GGA-PBEsol gives ordered Hf<sub>0.5</sub>Ti<sub>0.5</sub>SiS<sub>4</sub> (I-4m2, No. 119) (-2.25% [100] uniaxial strain) (remark: doubtful) an ε<sub>s</sub> of 18.6.
GGA-PBEsol gives ordered Mg<sub>0.25</sub>Cd<sub>0.75</sub>Se<sub>0.25</sub>Te<sub>0.75</sub> (Pm, No. 6) (remark: doubtful) an ε<sub>s</sub> of 10.8.
GGA-PBEsol predicts that CsSiTe<sub>3</sub> (P-1, No. 2) (remark: doubtful) has an ε<sub>s</sub> of 16.5.
r2SCAN meta-GGA gives cubic perovskite CsYbCl<sub>3</sub> (+0.8% [110] uniaxial strain) (remark: doubtful) an ε<sub>s</sub> of 9.9.